Simulation summary

| Crystal | System | Method | Remark | ΔEB(Ga 1s, initial state) with respect to the pristine-film Ga average [eV] | Initial-state chemical shift of the Ga 1s XPS binding energy from the same atom's defect-free value [eV] |
|---|---|---|---|---|---|
| amorphous 1:3:2 indium-gallium-zinc oxide | Ga atom (bonded to 5 O; 3.94 Å from the defect) at an O vacancy holding one H (charge -1; as H on metal; the missing O was bonded to 2 In, 1 Ga and 1 Zn; nearest metals Ga at 1.8 Å, In at 1.9 Å, Zn at 2.6 Å, In at 3.0 Å and Ga at 3.6 Å) | r2SCAN | not checked against measurements; a learned potential made the glass; it may ionize in a larger cell; metals trap two of the electrons, and in HSE06 such forms are almost never as stable as charge +1; without the cell's charged background, about 0.2 eV higher per unit of positive charge; with the core hole its sign may differ | -0.71 | -0.19 |
| low-density non-crystalline InGaZnO4 (mass density 5.24 g/cm³) | Ga atom (bonded to 4 O; 3.57 Å from the defect) at an O vacancy holding two H (charge 0; as two H on metals; the missing O was bonded to 1 In, 1 Ga and 1 Zn; nearest metals Ga at 1.7 Å, Zn at 1.8 Å, In at 2.7 Å, Zn at 2.8 Å and In at 3.5 Å) | r2SCAN | not checked against measurements; a learned potential made the glass; with the core hole its sign may differ | 0.16 | 0.04 |
| amorphous Ga2O3 | Ga atom (with a share of the trapped electrons; neighbours O at 1.90, 1.93, 2.08 and 2.19 Å; nearest metal Ga at 2.42 Å; 1.79 Å from the defect) at an O vacancy (charge 0; the missing O was bonded to 3 Ga; nearest metals Ga at 1.3 Å, Ga at 1.8 Å, Ga at 1.9 Å, Ga at 3.2 Å and Ga at 3.4 Å) | r2SCAN | not checked against measurements; a learned potential made the glass; includes a lasting rearrangement of the glass; with the core hole its sign may differ | 0.27 | 0.08 |